First-principles data

CsK2I2Br [Cmmm, #65] by r2SCAN -> average volume per atom 47.9 Å3/atom
Hf2TiNbSi8 [C222, #21], tantalum substitutional on hafnium, 1 in 8 by PET-OMAD-S (machine-learned potential) -> substitution energy -0.03 eV